VRuPd [Cmc21] by r2SCAN => electrons per atom (filled shells, V 3d) 3.7, band centre from the Fermi level (filled shells, V 3d) -2.51 eV, electrons per atom (filled shells, Ru 4d) 7.3, band centre from the Fermi level (filled shells, Ru 4d) -2.99 eV, electrons per atom (filled shells, Pd 4d) 9.2, band centre from the Fermi level (filled shells, Pd 4d) -3.48 eV
Nb2SiC [P63/mmc] by r2SCAN => electrons per atom (filled shells, Nb 4d) 4.2, band centre from the Fermi level (filled shells, Nb 4d) -3.44 eV, electrons per atom (filled shells, Si 3p) 2.7, band centre from the Fermi level (filled shells, Si 3p) -3.29 eV, electrons per atom (filled shells, C 2p) 3.1, band centre from the Fermi level (filled shells, C 2p) -4.62 eV
monoclinic Sc8CoPt2 [C2/m] by r2SCAN => electrons per atom (filled shells, Sc 3d) 1.9, band centre from the Fermi level (filled shells, Sc 3d) -1.46 eV, electrons per atom (filled shells, Co 3d) 7.9, band centre from the Fermi level (filled shells, Co 3d) -1.96 eV, electrons per atom (filled shells, Pt 5d) 8.9, band centre from the Fermi level (filled shells, Pt 5d) -3.75 eV
rhombohedral SrZnAsBr [R-3m] by r2SCAN+rVV10 => electrons per atom (filled shells, Br 4p) 5.7, band centre from the valence band top (filled shells, Br 4p) -3.29 eV
tetragonal Ni2MnGa [I4/mmm] by r2SCAN => electrons per atom (filled shells, Ni 3d) 8.9, band centre from the Fermi level (filled shells, Ni 3d) -2.43 eV, electrons per atom (filled shells, Mn 3d) 5.6, band centre from the Fermi level (filled shells, Mn 3d) -2.97 eV, electrons per atom (filled shells, Ga 4s) 1.3, band centre from the Fermi level (filled shells, Ga 4s) -7.80 eV
tetragonal Fe4Al3Si [P4/mmm] by r2SCAN => electrons per atom (filled shells, Fe 3d) 7.0, band centre from the Fermi level (filled shells, Fe 3d) -2.21 eV, electrons per atom (filled shells, Al 3p) 2.4, band centre from the Fermi level (filled shells, Al 3p) -4.19 eV, electrons per atom (filled shells, Si 3p) 2.8, band centre from the Fermi level (filled shells, Si 3p) -5.07 eV
hexagonal Cr2GaC [P6_3/mmc] by r2SCAN => electrons per atom (filled shells, Cr 3d) 5.0, band centre from the Fermi level (filled shells, Cr 3d) -2.65 eV, electrons per atom (filled shells, Ga 4s) 1.1, band centre from the Fermi level (filled shells, Ga 4s) -6.50 eV, electrons per atom (filled shells, Ga 4p) 2.2, band centre from the Fermi level (filled shells, Ga 4p) -3.49 eV
rhombohedral Sc4NiPdCu2 [R-3m] by r2SCAN => electrons per atom (filled shells, Cu 3d) 9.7, band centre from the Fermi level (filled shells, Cu 3d) -3.39 eV